Simulation summary

With B3LYP-D4/C-PCM, we obtain for the transition state in the aqueous cleavage of the Si-Si bond of SiH2(SiH3)-SiH3 (a cluster model of silicon) by water (4 further explicit waters, in pure water, direct path with no adduct; at this point: Si-O forms, Si-Si breaks and 4 H transfers) a d(Si–Si) for the bond to the leaving group of 2.911 Å, a magnitude of the imaginary vibrational frequency of 469 cm^-1, a Si-O distance (forming bond) of 1.752 Å and a bond angle between the attacking and departing groups of 175 deg.
With B3LYP-D4/C-PCM, we obtain for the first transition state in the aqueous cleavage of the Si-Si bond of Si(OH)-Si at a corner of a ten-atom cage cut from silicon and capped with H, as on a (111) face (a cluster model of silicon) by water (helped by H3PO4) (3 further explicit waters, etchant at 1 mol/L, associative path; at this point: Si-O forms and H transfer) a d(Si–Si) for the bond to the leaving group of 2.559 Å, a magnitude of the imaginary vibrational frequency of 415 cm^-1, a Si-O distance (forming bond) of 1.875 Å and a bond angle between the attacking and departing groups of 177 deg.
Calculations on the transition state in the aqueous oxidation of the Si-Si bond of Si(SiH3)(OH)2-SiH3 (a cluster model of silicon) by H2O2 (no further explicit waters, etchant at 1 mol/L, one-step oxidation; at this point: 2 Si-O bonds form, Si-Si breaks, O-O breaks and H transfer) with B3LYP-D4/C-PCM yield a d(Si–Si) for the bond to the leaving group of 2.480 Å, a magnitude of the imaginary vibrational frequency of 534 cm^-1, a Si-O distance (forming bond) of 1.956 Å and a bond angle between the attacking and departing groups of 70 deg.
With B3LYP-D4/C-PCM, we obtain for the first transition state in the aqueous oxidation of the Si-Si bond of SiH(SiH3)F-SiH3 (a cluster model of silicon) by peracetic acid with HF (3 further explicit waters, etchant at 1 mol/L, its parts already together, multistep oxidation; at this point: Si-O forms and H transfer) a d(Si–Si) for the bond to the leaving group of 2.354 Å, a magnitude of the imaginary vibrational frequency of 40 cm^-1, a Si-O distance (forming bond) of 2.219 Å and a bond angle between the attacking and departing groups of 86 deg.
With B3LYP-D4/C-PCM, we obtain for the second intermediate of Si–Si bond scission in SiH2(SiH3)–SiH3 (Si cluster model) by aqueous OH⁻ (no further explicit waters, etchant at 1 mol/L, associative path; at this point: with the bond broken and a new group on the center) a d(Si–Si) for the bond to the leaving group of 4.093 Å, a length of the new Si-O bond of 1.656 Å and an angle between the newly bound group and the leaving group at the reaction center of 49 deg.
With B3LYP-D4/C-PCM, we obtain for the first transition state in the aqueous oxidation of the Si-Si bond of SiH2-SiH2 in the ring SiH2(SiH2)4 (a cluster model of amorphous silicon) by peracetic acid (3 further explicit waters, etchant at 1 mol/L, multistep oxidation; at this point: Si-O forms and 3 H transfers) a d(Si–Si) for the bond to the leaving group of 2.366 Å, a magnitude of the imaginary vibrational frequency of 223 cm^-1, a Si-O distance (forming bond) of 2.017 Å and a bond angle between the attacking and departing groups of 85 deg.
With B3LYP-D4/C-PCM, we obtain for the fourth intermediate in the aqueous cleavage of the Si-Si bond of SiF3-SiH3 (a cluster model of silicon) by NH2O⁻ (3 further explicit waters, etchant at 1 mol/L, associative path; at this point: adduct) a d(Si–Si) for the bond to the leaving group of 2.403 Å.
With B3LYP-D4/C-PCM, we obtain for the first intermediate in the aqueous cleavage of the Si-Si bond of Si(OH)3-SiH(SiH3)2 (a cluster model of silicon) by water (3 further explicit waters, in pure water, associative path; at this point: adduct) a d(Si–Si) for the bond to the leaving group of 2.350 Å.